Calculated properties

r2SCAN+rVV10 gives HBr adsorbed on a free monolayer of MoS2 (coverage 0.72 per nm², intact) a distortion energy of the surface on adsorption of 0.00 eV, a molecular deformation energy on adsorption of 0.00 eV, an interaction energy of the deformed adsorbate and surface of -0.17 eV, a change in nonlocal dispersion energy on adsorption of -0.11 eV, a ΔE_ZPE on adsorption of 0.02 eV and a top harmonic vibrational wavenumber of the adsorbate of 2487 cm⁻¹.
r2SCAN+rVV10 predicts that ZrCl4 adsorbed on hydroxylated monoclinic HfO2(-111), with 2.3 terminal OH and 2.3 bridging OH per nm² (coverage 0.76 per nm², intact) (remark: at best metastable, as a reacted form is lower in r2SCAN+rVV10; a bond of the surface opens) has a distortion energy of the surface on adsorption of 2.44 eV, a molecular deformation energy on adsorption of 2.81 eV, an interaction energy of the deformed adsorbate and surface of -8.28 eV, a change in nonlocal dispersion energy on adsorption of -0.72 eV, a ΔE_ZPE on adsorption of 0.04 eV and a top harmonic vibrational wavenumber of the adsorbate of 392 cm⁻¹.
r2SCAN+rVV10 predicts that HCl adsorbed on bare α-Al2O3(1-102) (coverage 0.82 per nm², intact) (remark: at best metastable, as a reacted form is lower in r2SCAN+rVV10) has a distortion energy of the surface on adsorption of 0.05 eV, a molecular deformation energy on adsorption of 0.00 eV, an interaction energy of the deformed adsorbate and surface of -0.61 eV, a change in nonlocal dispersion energy on adsorption of -0.15 eV, a ΔE_ZPE on adsorption of 0.05 eV and a top harmonic vibrational wavenumber of the adsorbate of 2887 cm⁻¹.
r2SCAN+rVV10 gives SiHMe3 adsorbed on β-Si3N4(0001) with 6.0 NH2 and 6.0 NH per nm² (undissociated, 0.67 molecules/nm²) a distortion energy of the surface on adsorption of 0.00 eV, a molecular deformation energy on adsorption of 0.01 eV, an interaction energy of the deformed adsorbate and surface of -0.43 eV and a change in nonlocal dispersion energy on adsorption of -0.27 eV.
r2SCAN+rVV10 predicts that HfF₄ on hydroxylated anatase TiO₂(001) with 4.7 terminal OH per nm² (undissociated, 0.78 molecules/nm²) (remark: the real surface's reconstruction is left out) has a distortion energy of the surface on adsorption of 4.00 eV, a molecular deformation energy on adsorption of 4.17 eV, an interaction energy of the deformed adsorbate and surface of -10.66 eV, a change in nonlocal dispersion energy on adsorption of -0.57 eV, a ΔE_ZPE on adsorption of 0.05 eV and a top harmonic vibrational wavenumber of the adsorbate of 633 cm⁻¹.
r2SCAN+rVV10 gives butanal adsorbed on Si(100)-(2×1), with one Cl on each dimer atom (undissociated, 0.85 molecules/nm²) (remark: at best metastable, as a reacted form is lower in r2SCAN+rVV10) a distortion energy of the surface on adsorption of 0.00 eV, a molecular deformation energy on adsorption of 0.00 eV, an interaction energy of the deformed adsorbate and surface of -0.31 eV and a change in nonlocal dispersion energy on adsorption of -0.20 eV.
r2SCAN+rVV10 predicts that BF₃ on clean NiAl(110) (undissociated, 1.08 molecules/nm²) has a distortion energy of the surface on adsorption of 0.11 eV, a molecular deformation energy on adsorption of 3.15 eV, an interaction energy of the deformed adsorbate and surface of -3.62 eV, a change in nonlocal dispersion energy on adsorption of -0.23 eV, a ΔE_ZPE on adsorption of -0.03 eV and a top harmonic vibrational wavenumber of the adsorbate of 1225 cm⁻¹.
r2SCAN+rVV10 gives GeCl₄ adsorbed on the Ru(0001)(2×2)-O surface with O in hcp hollows at 1/4 ML (undissociated, 0.99 molecules/nm²) (remark: at best metastable, as a reacted form is lower in r2SCAN+rVV10) a distortion energy of the surface on adsorption of 0.03 eV, a molecular deformation energy on adsorption of 0.09 eV, an interaction energy of the deformed adsorbate and surface of -1.04 eV, a change in nonlocal dispersion energy on adsorption of -0.51 eV, a ΔE_ZPE on adsorption of 0.01 eV and a top harmonic vibrational wavenumber of the adsorbate of 445 cm⁻¹.